Simulation summary

Q: What does PBEsol on HSE06 geometries give for a P-on-Ga antisite in zinc-blende gallium phosphide (charge +1, spin 1/2, about C3v symmetry, nucleus: P with 1 P at 2.25 Å and 3 Ga at 2.39 to 2.43 Å, 3.92 Å from the atom with the most spin, mean of 3 alike) (remark: the isotropic part lacks core polarization; in a test radical the isotropic part was over 25% off the all-electron value)?
A: The A_iso(³¹P) is 61.2 MHz and the b(³¹P) (A∥ = a + 2b) is 18.2 MHz.